According to rev-vdW-DF2//r2SCAN+rVV10, the reaction SiH2Cl* → SiH2* + Cl* (further dissociation; following SiH2Cl2 → SiH2Cl* + Cl*; the grafted Si is bonded to three Cu of the surface) on bare Cu(111) surface (surface cell area 0.88 nm²) (remark: not checked against measurements) has a reaction energy of 0.17 eV.